Simulation summary

| Compound | System | Functional | Remark | Deviation of the cation interplanar spacing d_8,9 from its bulk value (planes indexed from the surface with positive polarization charge) [%] |
|---|---|---|---|---|
| freestanding (101)-oriented Hf0.5Zr0.5O2 thin film 12 cation layers thick, cut from the ferroelectric orthorhombic Pca2_1 phase | polar direction c, Hf/Zr/Hf/Zr plane sequence, 1×2 slab cell, O²⁻ addition (positive face) and removal (negative face), 1 of each per 74 Å² cell | r2SCAN+rVV10 | not checked against measurements | 0.4 |